formula	space group	case	theory	remark	transition level ε(0/-1) measured from the VBM [eV]	transition level ε(0/-1) measured down from the CBM [eV]
Mg2GeSiN4	Pmn21	Al substitutional on Si	r2SCAN with HSE06 band edges	further charges may be stable	1.02	2.95